bare monoclinic ZrO2(-111), surface Zr atom (bonded to 6 O and H; 0.9 Å below the adsorbate-free surface's top heavy atom) beside intact adsorbed SiH3(NiPr2), coverage 0.75 per nm²; HSE06 ΔSCF on r²SCAN+rVV10 geometries (remark: its lab check passed, but had no case like this; less sure for a transition metal in a compound); EB(Zr 3d5/2) − EB(substrate Zr 3d5/2): -0.42 eV
β-Si3N4(0001) with 6.0 OH and 6.0 NH per nm², Zr atom (in C11H24N3Zr; bonded to 3 N and 5 C, and to O of the surface) of reacted ZrCp(NMe2)3 (turned into C11H24N3Zr (with H from the slab, on O)), coverage 0.67 per nm²; HSE06 ΔSCF on r²SCAN+rVV10 geometries (remark: not checked against measurements; the surface is metastable, as it has a lower form; other products may be lower; less sure for a transition metal in a compound); zirconium 3d5/2 core-level binding-energy shift relative to gas-phase CpZr(NMe2)3 Zr bonded to 3 N and 5 C: 0.63 eV
α-cristobalite SiO2 (101) with silanol number αOH = 4.9 nm⁻² (single silanols), Zr atom (in C12H29O4Zr; bonded to 4 O, and to 2 O of the surface) of reacted Zr(OiPr)4 (turned into C12H29O4Zr (with H from the slab, on O)), coverage 0.61 per nm²; HSE06 ΔSCF on r²SCAN+rVV10 geometries (remark: not checked against measurements; other products may be lower; less sure for a transition metal in a compound); core-level Zr 3d5/2 binding-energy shift (relative to Zr bonded to 4 O in gaseous Zr(OiPr)4): 0.08 eV
bare C54-TiSi2(001), Zr atom (bonded to 4 N, and to Si of the surface) of intact adsorbed Zr(NMe2)4, coverage 0.64 per nm²; r²SCAN ΔSCF on r²SCAN+rVV10 geometries (remark: not checked against measurements; the thin slab distorts; the surface is metastable, as it has a lower form; a bond of the surface opens; less sure for a transition metal in a compound); core-level Zr 3d5/2 binding-energy shift (relative to Zr bonded to 4 N in gaseous Zr(NMe2)4, after adding the adsorbate-free surface's work function): -0.93 eV; initial-state part of the Zr 3d5/2 shift (relative to Zr bonded to 4 N in gaseous Zr(NMe2)4, after adding the adsorbate-free surface's work function): 1.88 eV; final-state (screening) part of the Zr 3d5/2 shift (relative to Zr bonded to 4 N in gaseous Zr(NMe2)4, after adding the adsorbate-free surface's work function): -2.81 eV
H/Si(100)-(2×1) (1 ML, one H per dimer atom), Zr atom (in C9H17N2Zr; bonded to 2 N and 5 C, and to Si of the surface) of the adsorbed product of the step Si-H* + ZrCp(NMe2)3 → Si-Zr(C5H5)(NMe2)2* + HNMe2, coverage 0.85 per nm²; HSE06 ΔSCF on r²SCAN+rVV10 geometries (remark: not checked against measurements; the product may have lower forms; less sure for a transition metal in a compound); zirconium 3d5/2 core-level binding-energy shift relative to gas-phase CpZr(NMe2)3 Zr bonded to 3 N and 5 C: -0.27 eV
OH- and H-passivated Ge(100)-2×1 (one of each per dimer, OH lining one side of the row and H the other), Zr atom (in C6H18N3Zr; bonded to 3 N, and to O of the surface) of the adsorbed product of the step O-H* + Zr(NMe2)4 → O-Zr(NMe2)3* + HNMe2, coverage 0.78 per nm²; HSE06 ΔSCF on r²SCAN+rVV10 geometries (remark: not checked against measurements; the product may have lower forms; less sure for a transition metal in a compound); ΔEB(Zr 3d5/2) vs. Zr bonded to 4 N in the free Zr(NMe2)4 molecule: -0.14 eV